{"compound": "amorphous SiO2 with 4.1 F per nm²", "system": "C atom (in C3H6O; bonded to O and 2 C, and to O of the surface) of reacted acetone (inserted into a surface Si-O bond), coverage 0.69 per nm²", "method": "r²SCAN ΔSCF on r²SCAN+rVV10 geometries", "remark": "its lab check passed, but had no case like this; one small patch, and a learned potential made the glass; the surface is metastable, as it has a lower form; other products may be lower", "core-level C 1s binding energy (from the vacuum level of the adsorbate-free surface, calibrated to one measured line) [eV]": 294.47}